First-principles data

Calculations on Rb5H3Cl2 (C2/m) with DFT (PBEsol) yield a CBM effective mass of 0.67 m0.
Calculations on a (100)-oriented Mg7Sn surface (I4/mmm) (6.7 Å thick film) with DFT (r2SCAN) yield a mean nearest-neighbour distance of 3.041 Å, an extent of the slab's atomic coordinates along the surface normal of 4.695 Å and a separation of the closest pair of atoms of 3.001 Å.
Calculations on a (11-20)-oriented Na4HgP2 surface (R-3m) (5.0 Å thick film) with revTPSS yield an E_vac − E_VBM of 2.92 eV.
With DFT (r2SCAN), we obtain for PtNi5 (P-3m1) a V/N of 11.7 Å3/atom.
With WC, we obtain for a (101)-oriented Lu2MoO6 surface (I-42m) (3.9 Å thick film) (remark: doubtful: it includes the strain energy of another functional's geometry) a surface energy γ of 0.65 J/m².
Calculations on ZnTaVO6 (Cm) with MN12-SX yield a computed band gap of 3.78 eV.
With DFT (PBEsol), we obtain for the (11-20) surface of Co3PtNi2 (P3m1) (6.4 Å film) a surface energy γ of 2.45 J/m².
Calculations on a (110)-oriented Mg2STe surface (I-42d) (10.7 Å thick film) with MS1 yield a CBM depth below vacuum of 2.77 eV.
Calculations on La2Rh3ZnSi4 (P-4m2) with MS0 yield a DOS near E_F (about ±0.4 eV) of 0.595 states/eV per atom.
Calculations on a (10-10)-oriented LuIrSn surface (P-62m) (6.4 Å thick film) with DFT (r2SCAN) yield a mean nearest-neighbour distance of 2.728 Å, an extent of the slab's atomic coordinates along the surface normal of 4.924 Å and a separation of the closest pair of atoms of 2.653 Å.
With DFT (r2SCAN), we obtain for Ge2Si13As (P1) (mid pair) (remark: doubtful) a pair interaction energy E_int (negative values indicate attraction) of -0.006 eV.
With DFT (r2SCAN), we obtain for the neutral nitrogen vacancy (site 5 of 8) in Y3In3Ga2N8 (Pm) (relative to the pure elements, supercell of 32 atoms) a ΔE_f of 2.04 eV.